First-principles data

We ran LDA on r²SCAN+rVV10 geometries on an antipolar o-Hf0.5Zr0.5O2 (001) film (Pbca, freestanding, 6 cation layers thick) (indexed on a 10.0 × 5.2 × 5.1 Å cell, Hf and Zr in alternate planes, bare, doped with 1 Sr for Hf and 1 O vacancy per 53 Å² cell, dopants in the outermost cation layer) (remark: not checked against measurements) and found that its solution energy relative to rock-salt SrO and monoclinic HfO2 is -1.196 eV per Sr and its change in vacuum-level offset upon doping (face nearer the dopants minus far face) is -0.68 eV.
When a free-standing (101) film of 6 cation layers cut from anatase (I41/amd) TiO2 (2×1 cell, bare, doped with 1 Sr for Ti and 1 O vacancy per 39 Å² cell, dopants in the outermost cation layer) is calculated with r²SCAN+rVV10 (remark: not checked against measurements; includes a lasting rearrangement of the host), the solution energy (taking up rock-salt SrO and giving off rutile TiO2) is -0.076 eV per Sr and the change in vacuum-level offset upon doping (face nearer the dopants minus far face) is -2.02 eV.